DFT results

crystal; symmetry; case; functional; result
KCuSc2O4; P-3m1; temperature: 300; Boltzmann equation in PET-MAD, on a structure that the potential relaxed and DFT didn't; "MLIP-BTE fraction of phonon thermal conductivity arising from intermode tunneling at 300 K 2.68 %; 4-phonon scattering normalised by total scattering for heat-transporting modes at 300 K (phonon Boltzmann equation, MLFF) 5.0 %; MLIP-BTE mean free path Λ50 at 50% thermal conductivity accumulation at 300 K 28.2 nm; 300 K lattice thermal conductivity (LTC) along a from the Peierls–Boltzmann equation using a machine-learned potential 12.16 W m⁻¹ K⁻¹; κ_lat along the b axis at 300 K from the phonon Boltzmann equation with a machine-learned potential 12.16 W m⁻¹ K⁻¹; κL,c(300 K) from MLIP + phonon BTE 7.11 W m⁻¹ K⁻¹"
GeSe2Sn; R3m; temperature: 900, bands: hse06, carriers: holes, doping: 19; AMSET without the carriers' screening of phonons (r2SCAN's bands fitted to HSE06's, with spin-orbit coupling); "ratio of POP to total scattering rate for holes in the pristine crystal at T = 900 K 60 %; hole POP scattering rate at 900 K (undoped crystal) 111.3 per ps; p-type conductivity at p = 10¹⁹ cm⁻³ and 900 K (AMSET) 67 S/cm; AMSET thermopower at 900 K for 10¹⁹ cm⁻³ hole doping 248 μV/K"
Ag2AlBiO12Te2Zn2; I4_1/acd; -; r²SCAN; "mass density 6.74 g/cm3; energy relative to competing phases 54 meV/atom; cohesive energy Ec 4.03 eV per atom"
Ag3Ge4P6Pb; Fmm2; -; r²SCAN; formation enthalpy -0.05 eV per atom